Calculated properties

Crystal  Space group  System  Functional  Result
Pd  -  (001)-oriented slab, about 10 Å thick  DFT (PBEsol)  unit-cell parameter a 2.738 Å; average nearest-neighbor distance ⟨dNN⟩ 2.720 Å; z_max − z_min of the atomic positions 7.668 Å
C2NbSi  #160  aluminum replacing silicon (Al_{Si}), 1 in 7  DFT (PBEsol)  unit-cell parameter a 3.211 Å; lattice parameter c 16.47 Å; avg. dopant–NN distance (4 neighbors) 2.051 Å; per-atom volume change ΔV/V0 1.026 %